Computed values

compound & space group & case & theory & remark & result & observed \\
\hline
rhombohedral hafnium tantalum nitride HfTaN2 & R-3m, #166 & - & r2SCAN, for the best-conducting or the mean polarisation & - & energy ħω_pl of the lowest plasma resonance (highest-conductivity or mean polarisation) 4.14 eV & - \\
Sm2B4O9 & P-1 & (101) surface & r2SCAN & - & γ_surf 0.95 J/m2 & - \\
tetragonal Ta-Co-Ga compound TaCo4Ga3 & P4/mmm, #123 & - & r2SCAN & - & E_form -0.26 eV/atom & - \\
orthorhombic CdAl2SiN4 & Pmn2_1, #31 & temperature: 300 & r2SCAN+rVV10 & - & lattice thermal conductivity along [001] at room temperature obtained by solving the BTE with r2SCAN force constants 61.42 W/m-K & - \\
monoclinic copper palladium oxide Cu2PdO3 & C2/c, #15 & temperature: 300 & r2SCAN+U & without scattering by spins & phonon thermal conductivity κ_ph in the direction where it is highest, from the Boltzmann equation with r2SCAN+U at room temperature 61.23 W/m-K; r2SCAN+U BTE mean phonon thermal conductivity at room temperature neglecting phonon-isotope scattering 57.68 W/m-K; a-axis lattice thermal conductivity κ_lat at room temperature (r2SCAN+U, phonon BTE) 59.62 W/m-K; lattice thermal conductivity along the b axis at room temperature (BTE, r2SCAN+U) 55.64 W/m-K; lattice thermal conductivity along the c axis at room temperature (BTE, r2SCAN+U) 58.07 W/m-K & - \\
Ti4SiN2 & Cmcm & - & r2SCAN & - & V/N 12.1 Å³/atom & - \\
orthorhombic vanadium ruthenium silicide V2RuSi & Ama2, #40 & spin-orbit: if heavy & linear response in r2SCAN & - & λ 0.39 & - \\
monoclinic As2Se3 (arsenic triselenide) & C2, #5 & carriers: electrons & HSE06 with spin-orbit coupling where it matters, over all directions & - & electron effective mass m* 0.50 m0 & As2Se3 (phase not stated): electron mass = 0.36 m_e \\